Q: What does PBEsol give for the band of the O-H stretch of hydrogen-bonded OH bonded to Si (one mode per cell) at the reacting site after the step O-HfCl3* + tBuOH → O-HfCl2(OtBu)* + HCl (earlier: HfCl4 binds at O-H and loses Cl as HCl) on α-cristobalite SiO2(101) with 4.9 single silanols per nm² (1.6 nm² cell) (remark: not checked against measurements; the product may have lower forms; rough, from few k-points)?
A: The sum of the two in-plane components of the infrared intensity per cell is 1500 km/mol.

Q: What does PBEsol give for the band of the Ga-O stretch of OH bonded to Ga and Hf (one mode per cell) at the reacting site after the step O-H* + HfCl4 → O-HfCl3* + HCl on a-InGaZnO4 (6.9 OH/nm²) (1.2 nm² per periodic cell) (remark: not checked against measurements; one small patch, and a learned potential made the glass; the product may have lower forms)?
A: The infrared band strength per cell for out-of-plane polarisation is 17 km/mol.

Q: What does r2SCAN+rVV10 give for the band of the symmetric N-H stretch of weakly hydrogen-bonded NH2 bonded to Si (one mode per cell) at the reacting site after the step Ru(chd)(CO)3 → Ru(chd)(CO)2* + CO (chd = 1,3-cyclohexadiene) on β-Si3N4(0001) with 6.0 NH2/nm² and 6.0 NH/nm² (1.5 nm² per periodic cell) (remark: not checked against measurements; the product may have lower forms)?
A: The infrared band strength per cell for out-of-plane polarisation is 4.9 km/mol.

Task: estimate the r2SCAN+rVV10 result for the band of the Si-C stretch of CH bonded to C and Si (mixed with the motion of the slab's own bonds; 2 modes per cell) at the reacting site after the step C2H2(g) → C2H2* (at the two atoms of one dimer (bare Si and bare Si)) on otherwise H-terminated Si(001)-2×1 (2.4 nm² per periodic cell) (remark: not checked against measurements; the product may have lower forms).
Answer: infrared band strength per cell for out-of-plane polarisation 5.7 km/mol

Task: estimate the r2SCAN+rVV10 result for the band of the Hf-O stretch of OH bonded to two Hf (mixed with the bend of OH bonded to two Hf; 2 modes per cell) at the reacting site after the step O-H* + TaCl5 → O-TaCl4* + HCl on hydroxylated m-HfO2(-111) surface (OH coverage: 2.3 nm⁻² terminal, 2.3 nm⁻² bridging) (1.3 nm² per periodic cell) (remark: not checked against measurements; the product may have lower forms; less sure, as it couples to atoms that were held).
Answer: infrared band strength per cell for out-of-plane polarisation 42 km/mol

Task: estimate the r2SCAN+rVV10 result for the band of the C-C stretch of CH bonded to two C and Ir (mixed with the C-C stretch of C bonded to three C; one mode per cell) at the reacting site after the step Pt(MeCp)Me3 → Pt(MeCp)Me2* + Me* on bare Ir(111) (1.0 nm² cell) (remark: not checked against measurements; other bonds also changed, which the equation doesn't show; the product may have lower forms).
Answer: infrared band strength per cell for out-of-plane polarisation 0.0 km/mol

Q: What does r2SCAN+rVV10 give for the band of the in-plane vibration of H bonded to three W (mixed with the up-and-down vibration of H bonded to three W; the higher in wavenumber of 2 such; one mode per cell) at the reacting site before the step Cl* + H* → HCl (earlier: HCl dissociates at a bond to H) on bare W(110) (1.1 nm² cell) (remark: not checked against measurements)?
A: The infrared band strength per cell for out-of-plane polarisation is 0.2 km/mol.

Task: estimate the r2SCAN+rVV10 result for the band of the umbrella of CH3 bonded to N (mixed with the antisymmetric deformation of CH3 bonded to N; 6 modes per cell) at the reacting site after the step Ge-H* + Hf(NMe2)4 → Ge-Hf(NMe2)3* + HNMe2 on Ge(111), with one H on each top Ge atom (1.2 nm² cell) (remark: not checked against measurements; the product may have lower forms).
Answer: infrared band strength per cell for out-of-plane polarisation 6.0 km/mol

Q: What does PBEsol give for the band of the skeletal bend at B bonded to two F and Mo (the lower in wavenumber of 2 such; one mode per cell) at the reacting site before the step F* + BF2* → BF3 (earlier: BF3 dissociates at its bond to F) on bare molybdenum (110) substrate (1.1 nm² per periodic cell) (remark: not checked against measurements)?
A: The infrared band strength per cell for out-of-plane polarisation is 0.1 km/mol.

Task: estimate the rev-vdW-DF2 result for the band of the bend of OH bonded to two Al (mixed with the bend of OH bonded to two Al and Zn; the 4th highest in wavenumber of 4 such; one mode per cell) at the reacting site after the step O-SiMe3* + ZnEt2 → O-ZnEt* + SiMe3Et (earlier: SiMe3(NMe2) binds at O-H and loses NMe2 as HNMe2) on OH-terminated α-Al2O3(0001) with 15.3 bridging OH nm⁻² (1.4 nm² per periodic cell) (remark: not checked against measurements; the product may have lower forms; less sure, as it couples to atoms that were held).
Answer: infrared band strength per cell for out-of-plane polarisation 4.3 km/mol